Computed values

According to DFT-HSE06, an Ag atom occupying a Zn lattice site neighboring an In atom occupying a Zn lattice site in zincite (ZnO) (charge +1, spin 1/2, about C1 symmetry, nucleus: Zn with 4 O at 1.96 to 1.99 Å, 3.06 Å from the atom with the most spin) (remark: the isotropic part lacks core polarization) has an isotropic hyperfine coupling constant of ⁶⁷Zn of -5.82 MHz and a ⁶⁷Zn anisotropic hyperfine constant b (A∥ = a + 2b) of 0.75 MHz.
At the DFT-HSE06 level, Zn on Al's site next to Zr on Al's site in wurtzite AlN (P63mc) (charge -1, spin 1/2, about Cs symmetry, nucleus: Zn with 4 N at 1.99 to 2.06 Å, part of the defect, 2.87 Å from the atom with the most spin) (remark: the isotropic part lacks core polarization) shows an isotropic hyperfine coupling constant of ⁶⁷Zn of -1.17 MHz and a ⁶⁷Zn anisotropic hyperfine constant b (A∥ = a + 2b) of -0.81 MHz.
At the PBEsol on HSE06 geometries level, Zn on Ga's site next to a vacancy of As in zinc-blende GaAs (F-43m) (charge +1, spin 1/2, about Cs symmetry, nucleus: Zn with 3 As at 2.39 Å, part of the defect, 4.26 Å from the atom with the most spin) (remark: this charge is never the stable one; the isotropic part lacks core polarization) shows an isotropic hyperfine coupling constant of ⁶⁷Zn of 1.65 MHz and a ⁶⁷Zn anisotropic hyperfine constant b (A∥ = a + 2b) of 1.26 MHz.
At the DFT-HSE06 level, a Ca atom occupying an Al lattice site neighboring a Zn atom occupying an Al lattice site in alpha-Al2O3 (charge -1, spin 1/2, about C1 symmetry, nucleus: Zn with 5 O at 1.90 to 2.25 Å, part of the defect, 2.33 Å from the atom with the most spin) (remark: the isotropic part lacks core polarization) shows an isotropic hyperfine coupling constant of ⁶⁷Zn of -17.8 MHz and a ⁶⁷Zn anisotropic hyperfine constant b (A∥ = a + 2b) of -2.02 MHz.